DFT results

Crystal; Space group; Case; Functional; Remark; Result
α-quartz SiO2; P3_221, No. 154; carbon-oxygen pair (C_Si–O_i), charge 0, C1 symmetry, atom: the defect's O, with 1 C and 1 O as neighbours; r2SCAN meta-GGA; -; "on-site force constant along the stiffest axis (all other atoms fixed) 38.3 eV/Å²; intermediate principal value of the onsite force-constant tensor Φii (all other atoms clamped) 30.5 eV/Å²; on-site force constant along the softest direction (all other atoms fixed) 8.50 eV/Å²"
InP; -; beryllium-hydrogen pair (Be_In–H_i), charge 0, C3v symmetry, atom: the defect's H, with 1 P as neighbours; r2SCAN meta-GGA; further local modes may be missing; "on-site force constant along the stiffest axis (all other atoms fixed) 19.5 eV/Å²; intermediate principal value of the onsite force-constant tensor Φii (all other atoms clamped) 0.88 eV/Å²; on-site force constant along the softest direction (all other atoms fixed) 0.87 eV/Å²; ΔZPE (H − D, harmonic approximation) 58 meV"
alpha-Al2O3; -; calcium-hydrogen pair (Ca_Al–H_i), charge +1, C1 symmetry, atom: the defect's H, with 1 O and 1 Ca as neighbours; r2SCAN meta-GGA; -; "on-site force constant along the stiffest axis (all other atoms fixed) 34.7 eV/Å²; intermediate principal value of the onsite force-constant tensor Φii (all other atoms clamped) 6.89 eV/Å²; on-site force constant along the softest direction (all other atoms fixed) 3.44 eV/Å²; ΔZPE (H − D, harmonic approximation) 95 meV"
InGaZnO4; P2/m, No. 10; aluminum-oxygen pair (Al_Ga–O_i), Ga and Zn ordered in rows, charge 0, Cs symmetry, atom: the defect's O, with 1 O, 1 Al and 1 In as neighbours; r2SCAN meta-GGA; -; "on-site force constant along the stiffest axis (all other atoms fixed) 30.6 eV/Å²; intermediate principal value of the onsite force-constant tensor Φii (all other atoms clamped) 21.4 eV/Å²; on-site force constant along the softest direction (all other atoms fixed) 3.03 eV/Å²"
β-Si3N4; P6_3/m, No. 176; carbon-on-silicon substitution, charge 0, Cs symmetry, atom: the defect's C, with 4 N as neighbours; r2SCAN meta-GGA; -; "on-site force constant along the stiffest axis (all other atoms fixed) 27.0 eV/Å²; intermediate principal value of the onsite force-constant tensor Φii (all other atoms clamped) 25.9 eV/Å²; on-site force constant along the softest direction (all other atoms fixed) 23.8 eV/Å²"
monoclinic ZrO2; -; oxygen self-interstitial, charge 0, at a 3-fold site of O, C1 symmetry, atom: the defect's O, with 1 O and 3 Zr as neighbours; r2SCAN meta-GGA; -; "on-site force constant along the stiffest axis (all other atoms fixed) 27.2 eV/Å²; intermediate principal value of the onsite force-constant tensor Φii (all other atoms clamped) 9.90 eV/Å²; on-site force constant along the softest direction (all other atoms fixed) 4.71 eV/Å²"
beta-Ga2O3; C2/m; C on O's site next to C on O's site, charge -1, at a 3-fold site of O, Ci but nearly C2h symmetry, atom: the other of the defect's two C, with 1 C and 3 Ga as neighbours; r2SCAN meta-GGA; -; "on-site force constant along the stiffest axis (all other atoms fixed) 32.5 eV/Å²; intermediate principal value of the onsite force-constant tensor Φii (all other atoms clamped) 23.5 eV/Å²; on-site force constant along the softest direction (all other atoms fixed) 17.0 eV/Å²"
cubic diamond (C); -; beryllium-oxygen pair (Be_C–O_C), charge -2, Cs symmetry, atom: the defect's O, with 2 C and 1 Be as neighbours; r2SCAN meta-GGA; -; "on-site force constant along the stiffest axis (all other atoms fixed) 39.0 eV/Å²; intermediate principal value of the onsite force-constant tensor Φii (all other atoms clamped) 37.5 eV/Å²; on-site force constant along the softest direction (all other atoms fixed) 18.5 eV/Å²"
4H-SiC; P63mc; Al on C's site, 4H polytype, charge +4, Cs symmetry, atom: the defect's Al, with 3 C and 5 Si as neighbours; r2SCAN meta-GGA; -; "on-site force constant along the stiffest axis (all other atoms fixed) 21.3 eV/Å²; intermediate principal value of the onsite force-constant tensor Φii (all other atoms clamped) 17.9 eV/Å²; on-site force constant along the softest direction (all other atoms fixed) 6.84 eV/Å²"
Si; -; boron-zinc pair (B_Si–Zn_Si), charge -1, C3v symmetry, atom: the defect's B, with 3 Si as neighbours; r2SCAN meta-GGA; -; "on-site force constant along the stiffest axis (all other atoms fixed) 15.6 eV/Å²; intermediate principal value of the onsite force-constant tensor Φii (all other atoms clamped) 15.5 eV/Å²; on-site force constant along the softest direction (all other atoms fixed) 4.69 eV/Å²"
GaN; -; boron-fluorine pair (B_Ga–F_N), charge 0, C3v symmetry, atom: the defect's B, with 1 F and 3 N as neighbours; r2SCAN meta-GGA; -; "on-site force constant along the stiffest axis (all other atoms fixed) 29.3 eV/Å²; intermediate principal value of the onsite force-constant tensor Φii (all other atoms clamped) 18.6 eV/Å²; on-site force constant along the softest direction (all other atoms fixed) 17.9 eV/Å²"
monoclinic HfO2; P21/c; Ta on Hf's site next to interstitial N, charge 0, at a 3-fold site of O, C1 symmetry, atom: the defect's N, with 1 O, 1 Ta and 2 Hf as neighbours; r2SCAN meta-GGA; -; "on-site force constant along the stiffest axis (all other atoms fixed) 32.5 eV/Å²; intermediate principal value of the onsite force-constant tensor Φii (all other atoms clamped) 17.1 eV/Å²; on-site force constant along the softest direction (all other atoms fixed) 9.97 eV/Å²"
AlN; -; carbon-on-aluminum substitution, charge -1, Cs symmetry, atom: the defect's C, with 3 N and 2 Al as neighbours; r2SCAN meta-GGA; -; "on-site force constant along the stiffest axis (all other atoms fixed) 22.3 eV/Å²; intermediate principal value of the onsite force-constant tensor Φii (all other atoms clamped) 18.1 eV/Å²; on-site force constant along the softest direction (all other atoms fixed) 15.6 eV/Å²"
zinc-blende BN; -; carbon-hydrogen pair (C_B–H_i), charge +1, C3v symmetry, atom: the defect's H, with 1 N and 1 C as neighbours; r2SCAN meta-GGA; -; "on-site force constant along the stiffest axis (all other atoms fixed) 25.2 eV/Å²; intermediate principal value of the onsite force-constant tensor Φii (all other atoms clamped) 4.64 eV/Å²; on-site force constant along the softest direction (all other atoms fixed) 4.63 eV/Å²; ΔZPE (H − D, harmonic approximation) 86 meV"
cubic In2O3; -; oxygen self-interstitial, charge +2, C1 symmetry, atom: the defect's O, with 2 O and 1 In as neighbours; r2SCAN meta-GGA; -; "on-site force constant along the stiffest axis (all other atoms fixed) 31.5 eV/Å²; intermediate principal value of the onsite force-constant tensor Φii (all other atoms clamped) 20.8 eV/Å²; on-site force constant along the softest direction (all other atoms fixed) 3.75 eV/Å²"
zinc-blende Si0.5Ge0.5; -; boron-hydrogen pair (B_Ge–H_i), an ordered alloy, charge 0, C3v symmetry, atom: the defect's B, with 1 H and 3 Si as neighbours; r2SCAN meta-GGA; -; "on-site force constant along the stiffest axis (all other atoms fixed) 13.6 eV/Å²; intermediate principal value of the onsite force-constant tensor Φii (all other atoms clamped) 13.6 eV/Å²; on-site force constant along the softest direction (all other atoms fixed) 11.1 eV/Å²"
ordered Hf0.5Zr0.5O2; Pc, No. 7; vacancy-hydrogen pair (Vac_O–H_i), polar orthorhombic phase, Hf and Zr in alternate (001) planes, charge +1, at a 3-fold site of O, C1 symmetry, atom: the defect's H, with 2 Hf, 1 Zr and 2 O as neighbours; r2SCAN meta-GGA; "the H fills the vacancy; the structure may be metastable in r2SCAN"; "on-site force constant along the stiffest axis (all other atoms fixed) 6.08 eV/Å²; intermediate principal value of the onsite force-constant tensor Φii (all other atoms clamped) 3.31 eV/Å²; on-site force constant along the softest direction (all other atoms fixed) 2.24 eV/Å²; ΔZPE (H − D, harmonic approximation) 54 meV"
ZnO; -; magnesium-on-zinc substitution, charge 0, C3v symmetry, atom: the defect's Mg, with 4 O as neighbours; r2SCAN meta-GGA; -; "on-site force constant along the stiffest axis (all other atoms fixed) 14.3 eV/Å²; intermediate principal value of the onsite force-constant tensor Φii (all other atoms clamped) 14.2 eV/Å²; on-site force constant along the softest direction (all other atoms fixed) 13.0 eV/Å²"
anatase TiO2; I4_1/amd, No. 141; aluminum-hydrogen pair (Al_Ti–H_i), charge 0, C1 symmetry, atom: the defect's Al, with 6 O and 1 H as neighbours; r2SCAN meta-GGA; -; "on-site force constant along the stiffest axis (all other atoms fixed) 19.1 eV/Å²; intermediate principal value of the onsite force-constant tensor Φii (all other atoms clamped) 17.6 eV/Å²; on-site force constant along the softest direction (all other atoms fixed) 15.8 eV/Å²"
2H-MoS2; P63/mmc; interstitial H next to interstitial H, 2H polytype, at the measured lattice, charge 0, Ci symmetry, atom: one of the defect's two H, with 1 H as neighbours; r2SCAN meta-GGA; -; "on-site force constant along the stiffest axis (all other atoms fixed) 31.9 eV/Å²; intermediate principal value of the onsite force-constant tensor Φii (all other atoms clamped) 1.26 eV/Å²; on-site force constant along the softest direction (all other atoms fixed) 0.72 eV/Å²; ΔZPE (H − D, harmonic approximation) 57 meV"